Computed values

ZnO, Bi_Zn center, net charge +1 per defect, number density 1 x 10^20/cm^3, scattering by free charge carriers excluded
functional: PBEsol (partly with r²SCAN force constants) + T-matrix and Boltzmann transport
remark: the same calculation in r2SCAN missed its lab check on dopants that give free carriers; the longest shear waves are probably too slow
average mass-only phonon-defect scattering rate at 0.5 THz: 0.067 ns⁻¹
average mass-only phonon-defect scattering rate at 1 THz: 1.4 ns⁻¹

corundum-type Ga2O3, Zn_Ga center, net charge -1 per defect, number density 1 x 10^20/cm^3, scattering by free charge carriers excluded
functional: PBEsol (partly with r²SCAN force constants) + T-matrix and Boltzmann transport
remark: the same calculation in r2SCAN missed its lab check on dopants that give free carriers
average mass-only phonon-defect scattering rate at 1.5 THz: 0.0011 ns⁻¹
average mass-only phonon-defect scattering rate at 2 THz: 0.0040 ns⁻¹
average mass-only phonon-defect scattering rate at 3 THz: 0.031 ns⁻¹
average mass-only phonon-defect scattering rate at 4 THz: 0.24 ns⁻¹
average mass-only phonon-defect scattering rate at 6 THz: 0.42 ns⁻¹
average mass-only phonon-defect scattering rate at 8 THz: 0.54 ns⁻¹